Simulation summary

ωB97M-V/C-PCM//B3LYP-D4 gives the aqueous reaction HF + H16Si10 (SMILES [SiH2]1[SiH]2[SiH2][SiH]3[SiH2][SiH]1[SiH2][SiH]([SiH2]2)[SiH2]3) → H15FSi10 (SMILES F[SiH]1[SiH]2[SiH2][SiH]3[SiH2][SiH]([SiH2]2)[SiH2][SiH]1[SiH2]3) + H2 (un-ionized molecules at 1 M in pure water, without explicit solvation) (remark: checked against only a few measurements) a Gibbs energy of reaction at 25 °C of -79.5 kJ/mol.

LAK on r²SCAN geometries gives an In atom (neighbours O at 2.06, 2.06, 2.15, 2.20 and 2.26 Å; nearest metal Ga at 3.17 Å; 2.33 Å from the defect) at an O vacancy (charge +2; the missing O was bonded to 3 In; nearest metals In at 1.9 Å, In at 2.3 Å, In at 2.3 Å, Ga at 3.0 Å and Ga at 3.5 Å) in a-InGaZnO₄ cooled at a rate of 3 × 10¹² K/s (remark: such values missed their lab check, which had only other elements; a learned potential made the glass) a quadrupole coupling C_Q of ¹¹⁵In of 210 MHz and a field-gradient asymmetry η of 0.79.

optB88-vdW//r²SCAN+rVV10 predicts that the reaction MoOCl4 → MoOCl3* + Cl* on Cu₂O(100) with bridging OH at an areal density of 5.6/nm², standing in for copper's native oxide (1.43 nm² supercell) (remark: not checked against measurements) has a reaction energy (from the separated reactants to the adsorbed products) of -1.77 eV.

PBEsol on HSE06 geometries gives a vacancy of Hf in monoclinic HfO2 [P21/c] (charge +1, spin 1/2, about C1 symmetry, nucleus: Hf with 7 O at 2.01 to 2.36 Å, 2.1 Å from the atom with the most spin) (remark: a lower, rearranged state exists; the state is in doubt; the isotropic part lacks core polarization) an isotropic ¹⁷⁷Hf hyperfine coupling a of -23.0 MHz and an axial ¹⁷⁷Hf hyperfine coupling b (A∥ = a + 2b) of 1.72 MHz.

HSE06 on r²SCAN geometries gives a Zn atom (neighbours O at 1.94, 2.01, 2.02 and 2.15 Å; nearest metal In at 3.02 Å; 2.1 Å from the defect) at an O vacancy (charge +1; the missing O was bonded to 1 In, 2 Ga and 1 Zn; nearest metals In at 1.8 Å, Ga at 2.1 Å, Zn at 2.1 Å, Ga at 2.2 Å and In at 3.8 Å) in amorphous 3:1:2 indium-gallium-zinc oxide (remark: not checked against measurements; a learned potential made the glass; it may ionize in a larger cell; the isotropic part lacks core polarization; this form is never the stable one in HSE06) an isotropic ⁶⁷Zn hyperfine coupling of 15.9 MHz, a principal ⁶⁷Zn hyperfine value (smallest in size) of 14.7 MHz, a principal ⁶⁷Zn hyperfine value (middle in size) of 15.2 MHz and a principal ⁶⁷Zn hyperfine value (largest in size) of 17.8 MHz.

r²SCAN+rVV10 predicts that H2S adsorbed on α-quartz SiO2(10-10) with 7.6 vicinal silanols per nm² (0.76 intact molecules per nm²) (remark: this method missed its lab check) has an adsorption energy (negative if bound) of -0.38 eV.

optB88-vdW//rev-vdW-DF2 gives the reaction Ru(chd)(CO)* → Ru(chd)* + CO* on Ru(0001) (chd: 1,3-cyclohexadiene) (remark: this method puts whole depositions too far uphill) a reaction energy (each species adsorbed separately) of -0.14 eV.

PBEsol predicts that the band of the N-H stretch of weakly hydrogen-bonded NH2 bonded to Al and N (one mode per cell) at the reacting site after the step N2H4(g) → N2H3* + H* (at two bonded surface atoms (bare Al and bare N)) on clean AlN(10-10) (cell area 1.2 nm²) (remark: not checked against measurements; the product may have lower forms) has an infrared intensity (per cell, field normal to the surface) of 20 km/mol.

CCSD(T)//PBE0-D3(BJ) predicts that the gas-phase reaction CBr → C + Br has a bond dissociation enthalpy at 298 K of 323.4 kJ/mol.

HSE06 on r²SCAN geometries gives an O atom (bonded to 1 Ga and 2 Zn; 2.49 Å from the defect) at interstitial H (charge +1; as a hydroxyl; nearest metals Zn at 2.4 Å, In at 2.7 Å, Ga at 2.8 Å, In at 2.8 Å and Zn at 3.0 Å) in amorphous 5:1:3 indium-gallium-zinc oxide (remark: such values missed their lab check; a learned potential made the glass) a quadrupole coupling C_Q of ¹⁷O of 4.69 MHz.

LAK on r²SCAN geometries gives an O atom (bonded to 3 In and 1 Ga at 1.95 to 2.22 Å) in amorphous 10:1:1 indium-gallium-zinc oxide (pristine, quenched model 3) (remark: such values missed their lab check; a learned potential made the glass) a quadrupole coupling C_Q of ¹⁷O of -3.01 MHz.

ωB97M-V//ωB97X-D3(BJ) gives the gas-phase dissociative ionization e⁻ + RhMe(CO) → RhMe⁺ + CO + 2 e⁻ (remark: not checked against measurements; unsure, as CCSD(T) disagrees) a thermochemical threshold energy at 0 K of 9.51 eV.

TASK gives a HfO₂ film on Si(001) (interface 1, the upper (001) face of Si against HfO2) (remark: one small model of the interface; the same calculation in HSE06 missed its lab check) a valence band offset (VBM of Si less that of amorphous HfO2) of 1.90 eV and a conduction band offset (CBM of amorphous HfO2 less that of Si) of 2.41 eV.

r²SCAN+rVV10 gives a slab model of the antipolar orthorhombic Pbca Hf₀.₅Zr₀.₅O₂ (211) surface (free-standing, 5 cation layers) (indexed with a = 10.0 Å, b = 5.2 Å, c = 5.1 Å, alternating Hf/Zr layers, no adsorbates) (remark: not checked against measurements) an effective coordination number in cation layer 1 (counted from the face with the higher vacuum level) of 5.7, an effective coordination number in cation layer 2 (counted from the face with the higher vacuum level) of 6.8, an effective coordination number in cation layer 3 (counted from the face with the higher vacuum level) of 6.8, an effective coordination number in cation layer 4 (counted from the face with the higher vacuum level) of 6.8 and an effective coordination number in cation layer 5 (counted from the face with the higher vacuum level) of 5.7.

transition-state theory on r²SCAN+rVV10 predicts that the reaction MoO2Cl2 → MoOCl2* + O* at a full inhibitor layer of hexafluoroacetylacetone (enol) (bound by Hhfac → C5HO2F6* + ½ H2; 2.6 per nm²) on bare Mo(110) (1.54 nm² cell, gas at 10 Pa) (remark: not checked against measurements; from a constrained structure, not a true saddle; other bonds change too; the inhibitors move aside, over an unknown barrier; the rate leaves out the wait in a deeper state, so may be far too fast; the top may be a constrained point on the way into the layer; with estimated vibrations) has a log10 of the prefactor of the reaction from the adsorbed state in s⁻¹ (400 °C) of 12.2 and a log10 of the rate constant of the reaction from the adsorbed state in s⁻¹ (400 °C) of 4.6.

transition-state theory on ωB97M-V//r²SCAN+rVV10 predicts that the reaction CH3(g) + H* → CH4(g) (abstraction by a radical) at a surface Si atom at a step's edge on vicinal 4H-SiC(0001̄) surface with bilayer steps and H termination (2.62 nm² surface cell) (remark: r2SCAN+rVV10 missed its lab check on barriers) has a log10 of the rate of crossing the barrier in s⁻¹ (from the gas at 1 Torr, per free site, 1100 °C) of 3.4, a log10 of the rate of crossing the barrier in s⁻¹ (from the gas at 1 Torr, per free site, 1350 °C) of 3.6 and a log10 of the rate of crossing the barrier in s⁻¹ (from the gas at 1 Torr, per free site, 1600 °C) of 3.8.